DFT results

| crystal | symmetry | functional | theoretical band gap [eV] | experimental value |
|---|---|---|---|---|
| rhombohedral BiGeTe$_3$ | #148 | HSE06 | 0.61 | - |
| tetragonal KInTe$_2$ | #140 | GW (G0W0@r²SCAN) | 2.31 | - |
| Mg2Sn | P-62m | r²SCAN | 0.00 | Mg2Sn (antifluorite, Fm-3m): band gap = 0.33 eV (0 K) |
| tetragonal TaVO$_4$ | #109 | r²SCAN+U | 1.26 | - |
| CaCoSi$_2$O$_6$ pyroxene | - | r²SCAN+U | 3.65 | - |
| Mg5Si2O8F2 | P21/c | HSE06 | 7.08 | - |
| calcite-type indium borate | - | HSE06 | 4.70 | band gap = 5.3 eV (calcite type, powder) |
| hexagonal KNbS$_2$ | #194 | HSE06 | 1.29 | - |
| monoclinic SrLaZnRuO$_6$ | #7 | HSE06 | 2.76 | - |
| Ga2IrO6 | Pnnm | r²SCAN | 0.00 | - |
| tetragonal PtCrO$_4$ | #109 | HSE06 | 0.15 | - |
| orthorhombic Ra$_2$GaSbS$_5$ | #62 | DD-r²SCANH with spin-orbit coupling | 3.70 | - |
| monoclinic C$_7$H$_7$N$_2$SBr | #15 | HSE06 | 4.36 | - |
| tetragonal W$_2$MnB$_2$ | #127 | r²SCAN+rVV10 | 0.00 | - |
| CaFe2O4-type BaGd$_2$O$_4$ | - | HSE06 | 4.68 | - |
| Ga2Si2O7 | C2/c | HSE06 | 5.98 | - |